Computed values

the reaction MoOF4* + Zn* → MoOF3* + ZnF* on Mo(110) precovered with 14.3 Zn per nm², 1.12 nm² cell by rev-vdW-DF2 (remark: the barrier may be too low, as DFT didn't follow the whole path; DFT didn't follow the whole path) -> Mo–F distance in the transition state, breaking bond 1.96 Å, F–Zn distance in the transition state, forming bond 2.52 Å, ν_imag of the transition state (magnitude, slab frozen) 34 cm⁻¹, Bader charge on the adsorbate in the transition state (net) -0.80 e, zero-point vibrational energy correction to the forward reaction barrier -0.01 eV